Rb2NbO3F (I4mm, No. 107); r²SCAN; hole effective mass (harmonic mean over directions) 1.663 m_0
Sr2AgO2Cl (R-3m); EV93 (remark: doubtful); hole effective mass (harmonic mean over directions) 6.027 m_0
Ac2SH4 (R-3m, No. 166); GGA-PBEsol; hole effective mass (harmonic mean over directions) 0.366 m_0; arithmetic mean of the Voigt and Reuss shear moduli 40.31 GPa; VRH-averaged elastic modulus E 101.5 GPa; C11 146.6 GPa; C12 45.79 GPa
Pb3HgSTe3 (Pm, No. 6); r²SCAN; hole effective mass (harmonic mean over directions) 0.297 m_0; maximum zone-centre vibrational frequency of the computational cell 209.4 cm⁻¹
Sc2SSeTe (P21/m, No. 11); r2SCAN+D3(BJ); hole effective mass (harmonic mean over directions) 0.386 m_0
MgIn2ZnF6 (Fm-3m, No. 225); HSE; hole effective mass (harmonic mean over directions) 1.374 m_0
ZnCd5S4Te2 (P1, No. 1); WC (remark: doubtful); hole effective mass (harmonic mean over directions) 0.208 m_0
Li2CdGeBr6 (R3, No. 146); optB88-vdW; hole effective mass (harmonic mean over directions) 1.450 m_0; arithmetic mean of the Voigt and Reuss shear moduli 11.12 GPa; VRH-averaged elastic modulus E 29.48 GPa; C11 43.31 GPa; C12 21.44 GPa